{"formula": "tetragonal Sn₂KCl₅", "sg": "I4/mcm", "case": "(001) surface, terminated by a half-occupied layer of K, with 2 Cl beneath", "xc": "r²SCAN+rVV10", "out-of-plane displacement of outer potassium atoms (positive away from the slab centre) [Å]": -0.41}
{"formula": "triclinic Pt₂CuF₁₂", "sg": "P-1", "case": "(016) surface, terminated by 2 F (out of Pt2CuF12), with PtF4 (out of Pt2CuF12), CuPtF8 (out of Pt2CuF12), CuPt2F10 (out of Pt2CuF12) and Pt2CuF12 beneath", "xc": "r²SCAN+rVV10", "remark": "The work function lies outside the usual range, so it may be wrong", "E_surf [J/m2]": 0.25}
{"formula": "Sr2Cu6P5", "sg": "I4/mmm", "case": "(001) surface, ending in half a plane of Sr over P", "xc": "r²SCAN", "vacuum work function [eV]": 2.00}
{"formula": "orthorhombic Sn₃CoMn₂", "sg": "Cmmm", "case": "(110) surface, Sn-terminated, with MnCo beneath", "xc": "r²SCAN", "vacuum work function [eV]": 4.33}
{"formula": "orthorhombic Nb₅Sr₅O₁₇", "sg": "Pnnm", "case": "(100) surface, terminated by O (out of 5 O), with 4 O (out of 5 O) and O beneath", "xc": "r²SCAN", "directionally averaged tensile surface stress [N/m]": 1.2}
{"formula": "triclinic InSeO₄H", "sg": "P-1", "case": "point defect Hᵢ", "xc": "HSE06", "(+/0) charge transition level above the VBM [eV]": 3.25, "(+/0) charge transition level below the CBM [eV]": 1.91, "(0/-) charge transition level above the VBM [eV]": 3.26, "(0/-) charge transition level below the CBM [eV]": 1.90}
{"formula": "monoclinic ordered MgSiAs₁.₅P₀.₅", "sg": "C2", "case": "point defect v(Mg)", "xc": "r²SCAN with HSE06 band edges", "remark": "further charges may be stable", "number of unpaired electrons (q = +2)": 0.00, "number of unpaired electrons (q = 0)": 0.00, "number of unpaired electrons (q = -1)": 1, "number of unpaired electrons (q = -2)": 0.00}
{"formula": "delafossite RhAgO₂", "sg": "R-3m", "case": "point defect Agᵢ, in the growth that favours it most", "xc": "r²SCAN with HSE06 band edges", "formation energy at the VBM for charge state +1 [eV]": 1.88, "formation energy at the VBM for charge state 0 [eV]": 3.93}